Relaxed structures from a DFT study of Cr on B's site in BN (F-43m)

They can include metastable forms, forms that only their symmetry keeps from distorting, and reference structures, such as a clean host or a free molecule. Many lattices were held, and may come from another functional. Learned potentials proposed many of the starting structures, and made any amorphous part.

A supercell with the defect (107 B, 1 Cr and 108 N atoms, charge -2, net moment 5 μB), relaxed in HSE06:
216
Lattice="0 10.8294 0 -10.8294 0 0 0 0 10.8294" pbc="T T T"
B -5.409 1.808 0.006
B -7.217 3.615 0.006
B -0.003 7.214 0.006
B -1.811 9.021 0.006
N -2.526 4.331 0.721
N -4.694 6.499 0.721
N -9.917 0.892 0.9
N -6.322 0.899 0.901
N -2.704 0.898 0.899
N -8.126 2.702 0.901
N -4.511 2.696 0.904
N -0.858 2.663 0.896
N -9.923 4.509 0.899
N -6.328 4.514 0.904
N -8.127 6.321 0.899
N -0.891 6.315 0.904
N -9.924 8.127 0.901
N -2.709 8.133 0.904
N -6.362 8.166 0.896
N -8.132 9.937 0.9
N -4.516 9.931 0.899
N -0.897 9.93 0.901
B -9.025 0 1.805
B -5.416 0 1.805
B -1.803 0 1.805
B -10.815 1.79 1.799
B -7.234 1.79 1.811
B -3.61 1.807 1.805
B -9.025 3.608 1.805
B -5.435 3.589 1.838
B -1.784 3.589 1.772
B -7.218 5.415 1.805
Cr -3.61 5.415 1.805
B -0.002 5.415 1.805
B -9.025 7.221 1.805
B -5.435 7.24 1.772
B -1.784 7.24 1.838
B -10.815 9.039 1.811
B -7.234 9.039 1.799
B -3.61 9.023 1.805
N -8.132 0.892 2.71
N -4.516 0.898 2.711
N -0.897 0.899 2.709
N -9.924 2.702 2.709
N -6.362 2.663 2.714
N -2.709 2.696 2.706
N -8.127 4.509 2.711
N -0.891 4.514 2.706
N -9.923 6.321 2.711
N -6.328 6.315 2.706
N -8.126 8.127 2.709
N -4.511 8.133 2.706
N -0.858 8.166 2.714
N -9.917 9.937 2.71
N -6.322 9.93 2.709
N -2.704 9.931 2.711
N -4.694 4.33 2.889
N -2.526 6.499 2.889
B -10.827 0.003 3.612
B -3.61 0 3.611
B -9.028 1.802 3.612
B -5.424 1.794 3.62
B -1.811 1.808 3.604
B -7.231 3.6 3.62
B -3.643 3.589 3.63
B -0.003 3.615 3.604
B -9.025 5.415 3.611
B -5.435 5.382 3.63
B -1.784 5.448 3.63
B -10.818 7.229 3.62
B -7.217 7.214 3.604
B -3.577 7.24 3.63
B -9.021 9.027 3.612
B -5.409 9.022 3.604
B -1.795 9.036 3.62
B -7.222 10.826 3.612
N -9.927 0.903 4.515
N -6.326 0.892 4.521
N -2.706 0.899 4.517
N -8.132 2.699 4.521
N -0.903 2.708 4.512
N -9.923 4.511 4.517
N -2.709 4.514 4.524
N -8.126 6.319 4.517
N -4.511 6.315 4.524
N -9.917 8.13 4.521
N -6.316 8.121 4.512
N -8.122 9.927 4.515
N -4.514 9.93 4.517
N -0.894 9.937 4.521
N -4.519 2.663 4.557
N -6.362 4.506 4.557
N -0.858 6.324 4.557
N -2.701 8.166 4.557
B -9.025 0 5.416
B -1.803 0.003 5.417
B -7.224 1.801 5.419
B -3.616 1.79 5.429
B -0.003 1.807 5.412
B -9.028 3.608 5.417
B -5.424 3.6 5.426
B -1.811 3.615 5.412
B -10.815 5.421 5.429
B -7.234 5.409 5.429
B -3.61 5.415 5.413
B -9.021 7.221 5.417
B -5.409 7.214 5.412
B -1.795 7.229 5.426
B -10.826 9.028 5.419
B -7.217 9.022 5.412
B -3.604 9.039 5.429
B -5.417 10.826 5.417
N -8.125 0.9 6.32
N -4.515 0.892 6.327
N -0.899 0.903 6.317
N -9.927 2.704 6.317
N -6.326 2.699 6.327
N -2.706 2.702 6.321
N -8.132 4.51 6.327
N -4.516 4.509 6.322
N -0.897 4.511 6.321
N -9.917 6.32 6.327
N -6.322 6.319 6.321
N -2.704 6.321 6.322
N -8.122 8.125 6.317
N -4.514 8.127 6.321
N -0.894 8.13 6.327
N -9.925 9.929 6.32
N -6.32 9.927 6.317
N -2.705 9.937 6.327
B -7.22 0 7.22
B -3.61 0 7.22
B 0.001 0 7.22
B -9.025 1.804 7.22
B -5.417 1.802 7.223
B -1.803 1.802 7.216
B -10.827 3.608 7.216
B -7.222 3.608 7.223
B -3.61 3.608 7.22
B -9.025 5.415 7.22
B -5.416 5.415 7.22
B -1.803 5.415 7.22
B -10.827 7.221 7.223
B -7.222 7.221 7.216
B -3.61 7.221 7.22
B -9.025 9.025 7.22
B -5.417 9.027 7.216
B -1.803 9.027 7.223
N -9.925 0.9 8.12
N -6.32 0.903 8.122
N -2.705 0.892 8.112
N -8.122 2.704 8.122
N -4.514 2.702 8.119
N -0.894 2.699 8.112
N -9.917 4.51 8.112
N -6.322 4.511 8.119
N -2.704 4.509 8.118
N -8.132 6.32 8.112
N -4.516 6.321 8.118
N -0.897 6.319 8.119
N -9.927 8.125 8.122
N -6.326 8.13 8.112
N -2.706 8.127 8.119
N -8.125 9.929 8.12
N -4.515 9.937 8.112
N -0.899 9.927 8.122
B -9.025 0 9.024
B -5.417 0.003 9.022
B -10.826 1.801 9.021
B -7.217 1.807 9.027
B -3.604 1.79 9.01
B -9.021 3.608 9.022
B -5.409 3.615 9.027
B -1.795 3.6 9.013
B -10.815 5.409 9.01
B -7.234 5.421 9.01
B -3.61 5.415 9.026
B -9.028 7.221 9.022
B -5.425 7.229 9.013
B -1.811 7.214 9.028
B -7.224 9.028 9.021
B -3.616 9.039 9.01
B -0.003 9.022 9.027
B -1.803 10.826 9.022
N -8.122 0.903 9.924
N -4.514 0.899 9.922
N -0.894 0.892 9.919
N -9.917 2.699 9.919
N -6.317 2.708 9.928
N -2.701 2.663 9.883
N -8.126 4.511 9.922
N -4.511 4.514 9.916
N -0.858 4.505 9.883
N -9.924 6.319 9.922
N -6.362 6.324 9.883
N -2.709 6.315 9.916
N -8.132 8.13 9.919
N -0.903 8.121 9.928
N -4.519 8.166 9.883
N -9.927 9.927 9.924
N -6.326 9.937 9.919
N -2.706 9.93 9.922
B -7.222 0.003 10.828
B -3.61 0 10.828
B -9.021 1.802 10.828
B -1.795 1.794 10.82
B -10.818 3.6 10.82
B -3.577 3.589 10.809
B -9.025 5.415 10.828
B -5.435 5.448 10.809
B -1.784 5.382 10.809
B -7.231 7.229 10.82
B -3.643 7.24 10.809
B -9.028 9.027 10.828
B -5.425 9.036 10.82
B -10.827 10.826 10.828
